DFT results

r2SCAN+rVV10 run on a-In0.59Al0.32Zn0.09Ox (remark: a learned potential made the glass) finished: specific heat capacity in the harmonic approximation at 500 K = 0.514 kJ/(kg K), specific heat capacity in the harmonic approximation at 600 K = 0.533 kJ/(kg K)
r2SCAN+rVV10 run on amorphous silicon magnesium oxynitride (Si0.87Mg0.13O0.478N0.928) (remark: a learned potential made the glass) finished: dens. = 2.87 g/cm3
r2SCAN+rVV10 run on amorphous silicon-nitrogen (59 at.% Si and 41 at.% N, density 2.867 g/cm³) (remark: a learned potential made the glass) finished: Young modulus = 199.078 GPa, mean bond distance = 1.943 Å, formation energy per atom (E_form) = -0.620 eV/atom, pressure = 1.111 GPa
r2SCAN+rVV10 run on a-Se0.75Sb0.15Te0.1 (remark: a learned potential made the glass; this method failed its lab check; its conductivities tend to be low) finished: κ_AF(300 K) = 0.144 W/m-K, thermal diffusivity at room temperature = 0.112 mm²/s
HSE06 run on amorphous La52Si48 oxynitride with 32% N (remark: a learned potential made the glass) finished: theoretical E_gap (incl. tail states) = 4.082 eV
r2SCAN+rVV10 run on a-Si0.66Mg0.34Ox (remark: a learned potential made the glass) finished: average Mg Born effective charge Z* = 2.03 e, average O Born effective charge Z* = -1.65 e, average Si Born effective charge Z* = 3.11 e
r2SCAN run on Zr0.61Si0.39 metallic glass (remark: a learned potential made the glass) finished: dens. = 5.67 g/cm3
r2SCAN+rVV10 run on amorphous boron silicon oxynitride (Si/(B+Si) = 0.5, N/(N+O) = 0.05) (remark: a learned potential made the glass) finished: specific heat capacity in the harmonic approximation at 100 K = 0.296 kJ/(kg K), specific heat capacity in the harmonic approximation at 150 K = 0.446 kJ/(kg K), specific heat capacity in the harmonic approximation at 200 K = 0.578 kJ/(kg K), specific heat capacity in the harmonic approximation at 250 K = 0.694 kJ/(kg K), specific heat capacity in the harmonic approximation at room temperature = 0.794 kJ/(kg K), specific heat capacity in the harmonic approximation at 400 K = 0.956 kJ/(kg K)